Computed values

r2SCAN predicts that the (10-10) facet of Ni₅Si in No. 189 (3.7 Å film) has a magnetic moment of 0.42 μB/atom.

r2SCAN gives the (010) facet of dimanganese boride (Mn₂B) in No. 70 (5.3 Å film) (remark: doubtful) a magnetic moment of 1.01 μB/atom.

r2SCAN+SOC predicts that the (100) surface of CeRh2Sn2 in P4/nmm (4.4 Å film) has a magnetic moment of 0.09 μB/atom.

r2SCAN predicts that PtNi₂Cu₃ in No. 156 has a magnetic moment of 0.22 μB/atom.